Calculated properties

## Cu2In2TeS3 (space group C2), interstitial H
the study of a defect (r2SCAN, against HSE06's band edges) results
defect's formation energy in mid-gap, under the growth that favours it: 1.35 eV

## rock-salt magnesium selenide, substitutional Tl on the Mg site (Tl$_{Mg}$)
the study of a defect (r2SCAN, against HSE06's band edges) results
defect's formation energy in mid-gap, under the growth that favours it: 1.10 eV

## Nb$_{8}$SrO$_{14}$ (space group Pbam, #55), Si interstitial (Si$_{i}$)
the study of a defect (r2SCAN, against HSE06's band edges) results
defect's formation energy in mid-gap, under the growth that favours it: 1.09 eV
interstitial's formation energy in mid-gap, from its element: 0.03 eV

## clausthalite (lead selenide), N interstitial (N$_{i}$)
the study of a defect (r2SCAN+rVV10, against HSE06's band edges) results
defect's formation energy in mid-gap, under the growth that favours it: 3.79 eV
interstitial's formation energy in mid-gap, from its element: 2.76 eV